Computed values

formula  symmetry  case  method  result
ordered AlP0.5As0.5  R3m, No. 160  uniaxial [1-100] strain of -1.5%  PBEsol  strain energy E_s 1.763 meV per atom; σ_uniaxial (tensile > 0) -1.698 GPa
SrMnSi2  I4/mmm, No. 139  at 4 gigapascals  LAK  magnetic moment per atom 0.64 μB per atom
NaLiMn3O6  C2, No. 5  -  CHGNet 0.3.0 (machine-learned potential)  volume 11.3 Å^3/atom
Ga4Al2P3N3  Pm  -  PET-OMat-S (machine-learned potential)  lowest q = 0 optical phonon frequency ν_opt (minus sign if imaginary) 64.28 cm^-1